## the gas-phase dissociative ionization e⁻ + SeCl(OiPr) → Se(OiPr) + Cl⁺ + 2 e⁻
r2SCAN-D4//ωB97X-D3(BJ) results
remark: not checked against measurements
0 K thermochemical threshold energy: 15.70 eV

## dipolar dissociation (DD) channel e⁻ + ReO3F → O⁻ + [ReO2F]⁺ + e⁻ (gas phase)
B2GP-PLYP-D3(BJ)//ωB97X-D3(BJ) results
remark: not checked against measurements
0 K thermochemical threshold energy: 14.94 eV

## gas-phase dissociative electron attachment e⁻ + LaCp → La⁻ + Cp
CCSD(T)//ωB97X-D3(BJ) results
remark: not checked against measurements; a ground state's spin is unsure; an atom's spin-orbit lowering may be too small
0 K thermochemical threshold energy: 3.70 eV

## gas-phase electron-impact dissociative ionization e + IrOF2 → IrF2⁺ + O + 2e
CCSD(T)//ωB97X-D3(BJ) results
remark: not checked against measurements; some of this molecule's thresholds have a large triples correction
0 K thermochemical threshold energy: 14.76 eV

## gas-phase dissociative ionization e⁻ + 2-C5F8 → CF3CFCCCF3⁺ + F + 2 e⁻, parent molecule: octafluoro-2-pentyne
r2SCAN-D4//ωB97X-D3(BJ) results
0 K thermochemical threshold energy: 13.49 eV

## gas-phase dissociative electron attachment e⁻ + Rh(acac)(cod) → Rh(cod) + acac⁻, acac: acetylacetonato, cod: 1,5-cyclooctadiene
r2SCAN-D4//ωB97X-D3(BJ) results
remark: not checked against measurements
0 K thermochemical threshold energy: 1.71 eV

## gas-phase dissociative ionization e⁻ + Rh(EtCp)(cod) → Rh(cod)⁺ + EtCp + 2 e⁻, cod: 1,5-cyclooctadiene
r2SCAN-D4//ωB97X-D3(BJ) results
remark: not checked against measurements
0 K thermochemical threshold energy: 9.78 eV

## ionizing electron–AlH(SH) collision in the gas phase that yields the AlH cation, a neutral SH fragment and 2 free electrons
PBE0-D3(BJ)//ωB97X-D3(BJ) results
remark: not checked against measurements
0 K thermochemical threshold energy: 10.90 eV

## gas-phase dissociative ionization e⁻ + HMe-amd → CH3NHC(CH3)NCH2 + H⁺ + 2 e⁻, parent molecule: N,N'-dimethylacetamidine
PBE0-D3(BJ)//ωB97X-D3(BJ) results
0 K thermochemical threshold energy: 17.11 eV

## appearance of I⁺ from gaseous CI4 under electron impact (co-products: CI3 + 2 e⁻)
B2GP-PLYP-D3(BJ)//ωB97X-D3(BJ) results
remark: this method's mean absolute error is over its lab check's limit
0 K thermochemical threshold energy: 11.93 eV

## the gas-phase dissociative electron attachment e⁻ + WS → W + S⁻
CCSD(T)//ωB97X-D3(BJ) results
remark: not checked against measurements; some of this molecule's thresholds have a large triples correction; includes a large, rough spin-orbit shift; a ground state's spin is unsure
0 K thermochemical threshold energy: 3.12 eV

## appearance of Br⁺ from gaseous FeOBr2 under electron impact (co-products: FeOBr + 2 e⁻)
r2SCAN-D4//ωB97X-D3(BJ) results
remark: not checked against measurements; the double hybrid and the other functionals disagree
0 K thermochemical threshold energy: 14.20 eV

## the gas-phase dissociative electron attachment e⁻ + WCl5(NCO) → WCl4(NCO)⁻ + Cl
B2GP-PLYP-D3(BJ)//ωB97X-D3(BJ) results
remark: not checked against measurements
0 K thermochemical threshold energy: -0.82 eV

## the gas-phase dissociative ionization e⁻ + PbMe2 → PbMe⁺ + CH3 + 2 e⁻
B2GP-PLYP-D3(BJ)//ωB97X-D3(BJ) results
remark: not checked against measurements
0 K thermochemical threshold energy: 8.57 eV

## gas-phase dissociative electron attachment e⁻ + AlCl2(OtBu) → AlCl(OtBu) + Cl⁻
PBE0-D3(BJ)//ωB97X-D3(BJ) results
remark: not checked against measurements
0 K thermochemical threshold energy: 1.38 eV

## gas-phase ion-pair formation e⁻ + IrCp(C2Me2)(CO) → Ir(C2Me2)(CO)⁺ + Cp⁻ + e⁻, C2Me2: 2-butyne
ωB97M-V//ωB97X-D3(BJ) results
remark: not checked against measurements
0 K thermochemical threshold energy: 9.06 eV

## gas-phase DEA pathway from LaCl2(NCO) to the fragment anion NCO⁻ and its neutral counterpart LaCl2
ωB97M-V//ωB97X-D3(BJ) results
remark: not checked against measurements
0 K thermochemical threshold energy: 1.82 eV

## the gas-phase dissociative ionization e⁻ + VO2Cl → VOCl⁺ + O + 2 e⁻
ωB97M-V//ωB97X-D3(BJ) results
remark: not checked against measurements; unsure, as CCSD(T) disagrees
0 K thermochemical threshold energy: 13.85 eV

## gas-phase dissociative electron attachment e⁻ + SiEtF2 → SiEtF⁻ + F
PBE0-D3(BJ)//ωB97X-D3(BJ) results
remark: not checked against measurements
0 K thermochemical threshold energy: 4.65 eV

## gas-phase dissociative ionization e⁻ + isoprene → CH3C(CH2)CHCH⁺ (rearranged) + H + 2 e⁻, parent molecule: 2-methyl-1,3-butadiene
ωB97M-V//ωB97X-D3(BJ) results
0 K thermochemical threshold energy: 11.43 eV

## the gas-phase dissociative electron attachment e⁻ + Hf(MeCp)2Me(OMe) → Hf(MeCp)2(OMe) + CH3⁻
B2GP-PLYP-D3(BJ)//ωB97X-D3(BJ) results
remark: not checked against measurements
0 K thermochemical threshold energy: 2.86 eV

## H⁻ production by DEA to gas-phase WH2Cl4 with WHCl4 as the neutral fragment
PBE0-D3(BJ)//ωB97X-D3(BJ) results
remark: not checked against measurements
0 K thermochemical threshold energy: 1.33 eV

## F⁺ + CHFCHCF2 + 2e⁻ channel in electron ionization of gaseous CF3CH=CHF, parent molecule: (E)-1,3,3,3-tetrafluoropropene
B2GP-PLYP-D3(BJ)//ωB97X-D3(BJ) results
remark: this method's mean absolute error is over its lab check's limit
0 K thermochemical threshold energy: 22.29 eV

## electron-attachment-induced fragmentation of vapor-phase RuFCl into RuCl⁻ and neutral F
ωB97M-V//ωB97X-D3(BJ) results
remark: not checked against measurements
0 K thermochemical threshold energy: 3.48 eV